First-principles data

Formula; Space group; Functional; Result
Ni2BiS; #42; r2SCAN+rVV10; "calculated density 8.64 g/cm^3; E_compound − E_competing phases 58 meV atom⁻¹; atomization energy per atom 4.10 eV atom⁻¹; total density of states (TDOS) at EF 0.27 per eV per atom"
CuZn2GaTe4; #121; r2SCAN+rVV10; "calculated density 5.83 g/cm^3; E_compound − E_competing phases 5 meV atom⁻¹; atomization energy per atom 2.97 eV atom⁻¹"